DFT results

Calculations on Ba2Ag4InSn3 [#115] with PBEsol yield a calculated band gap E_g of 0.00 eV. Calculations on C2H10BN [#14] (under 1.5 GPa) with B1WC yield a calculated band gap E_g of 7.83 eV. With BEEF-vdW, we obtain for CoPd3Pt3 [#160] (magnetic ordering: ferromagnetic) a calculated band gap E_g of 0.00 eV. Calculations on LaCo2Ga [P63/mmc] with r2SCAN yield a calculated band gap E_g of 0.00 eV. With HSE06, we obtain for VTi2Si3C6 [#156] (under 4 GPa) a calculated band gap E_g of 0.00 eV. With HSE06, we obtain for KInBr3 [#148] (constrained to the KInCl3 lattice) a calculated band gap E_g of 1.53 eV. With PBEsol, we obtain for Sc4S3 [#65] a calculated band gap E_g of 0.00 eV. Calculations on AuCl3 [#14] with RS-DDH yield a calculated band gap E_g of 2.57 eV. With HSE06+D3, we obtain for Bi2Se3S [#8] a calculated band gap E_g of 1.46 eV. Calculations on Sc3Ga3WO12 [R3] with GW (G0W0 from r²SCAN) yield a calculated band gap E_g of 5.16 eV. With PBE0-1/3+SOC, we obtain for Pb2CdS3 [I4/mmm] a calculated band gap E_g of 1.75 eV. Calculations on Sr2FeWO6 [#225] (antiferromagnetic order between adjacent (111) planes) with HSE12s (remark: doubtful: the run may have ended in a false, metastable or unconverged electronic or spin state) yield a calculated band gap E_g of 2.89 eV. Calculations on C6H6INO [#4] with HSE06+D3(BJ) yield a calculated band gap E_g of 4.44 eV. Calculations on Cd3HgS2Se2 [R3m] (-0.8% biaxial strain in the (11-20) plane) with HSE06 yield a calculated band gap E_g of 1.17 eV. Calculations on gittinsite (CaZrSi2O7) with HSE06 yield a calculated band gap E_g of 6.63 eV. Calculations on CrF6 [#148] (under 4 GPa) with rev-vdW-DF2 yield a calculated band gap E_g of 1.70 eV. With TASK, we obtain for C5H8NO3PS [#14] (under 1.5 GPa) a calculated band gap E_g of 3.11 eV. As measured, unstrained ScP (Fm-3m) has a band gap of 1.1 eV. Calculations on ScP [#187] ([11-20] axis strained uniaxially by +1.5%) with HSE06 yield a calculated band gap E_g of 0.00 eV. In the lab, SiO2 (phase not stated) shows a band gap of 9.0 eV (indirect). Calculations on SiO2 [#182] with DSH yield a calculated band gap E_g of 10.57 eV. Calculations on In4PBi2Sb [I-4] with HSE06 yield a calculated band gap E_g of 0.00 eV. Calculations on C22H18B2 [#14] (under 4 GPa) with HSE06+D3 yield a calculated band gap E_g of 2.57 eV. With r²SCAN+D3(BJ), we obtain for In3GaSe4 [#156] a calculated band gap E_g of 0.78 eV. Experimentally, unstrained Al4SiO8 (mullite, Pbam) has a band gap of 7.7 eV (single crystal, electron energy loss). Calculations on Al4SiO8 [#12] (biaxially strained by -1.2% in the (001) plane) with r2SCAN yield a calculated band gap E_g of 5.73 eV. Calculations on AsGaO3 [#99] with vdW-DF yield a calculated band gap E_g of 0.76 eV.